First-principles data

(0001) NaTaSe₂ surface (space group No. 194) by r2SCAN+rVV10 (remark: may be polar) → surface energy 1.03 J/m²
γ-CuI (space group F-43m), (331) surface by r2SCAN+rVV10 → surface energy 0.30 J/m²
(110) Cu₂HfTe₃ surface (space group No. 9) by r2SCAN → surface energy 0.14 J/m²
(011) Cd₂Te₃O₈ surface (space group No. 1) by r2SCAN → surface energy 0.37 J/m²
(131) CoNi₂Si₆ surface (space group No. 63), spin polarization neglected by PBEsol → surface energy 1.42 J/m²
(010) ScAl₃O₆ surface (space group No. 8) by r2SCAN → surface energy 2.01 J/m²
ZnAlNOF6 (space group Pnma), (010) surface by r2SCAN+rVV10 → surface energy 0.67 J/m²
(101) Gd₂AlSbO₇ surface (space group No. 74) by r2SCAN (remark: may be polar) → surface energy 1.27 J/m²